Simulation summary

Within HSE06 ΔSCF on r²SCAN geometries, an O atom (neighbours Zn at 2.13 Å (which has 4 O), In at 2.16 Å (5 O), In at 2.16 Å (4 O), In at 2.28 Å (5 O); 2.83 Å from the defect) at an O vacancy (charge +2; the missing O was bonded to 3 In; nearest metals In at 2.2 Å, In at 2.3 Å, In at 2.4 Å, Zn at 2.8 Å and Ga at 3.4 Å) in InGaZnO4 (amorphous, quench rate = 3 K/ps) (remark: not checked against measurements; a learned potential made the glass; includes a lasting rearrangement of the glass; without the cell's charged background, about 0.2 eV higher per unit of positive charge) is found to have a XPS chemical shift ΔEb of the O 1s level relative to its mean in the defect-free film of 0.78 eV.